| formula | symmetry | case | theory | isotropic hyperfine parameter A<sub>iso</sub> of ¹⁴N [MHz] | axial part b of the ¹⁴N hyperfine interaction (A∥ = a<sub>iso</sub> + 2b) [MHz] | ¹⁴N NQCC [MHz] | Voronoi spin population of the atom [electrons] |
|---|---|---|---|---|---|---|---|
| wurtzite GaN | #186 | complex formed by gallium-site iron and nitrogen-site oxygen (Fe<sub>Ga</sub>–O<sub>N</sub>), charge +1, spin 5/2, about Cs symmetry, nucleus: N with 1 Fe at 1.94 Å and 3 Ga at 1.95 to 1.96 Å, 1.94 Å from the atom with the most spin, mean of 2 alike | DD-PBE0 on HSE06 geometries | 4.49 | 1.06 | -0.63 | 0.196 |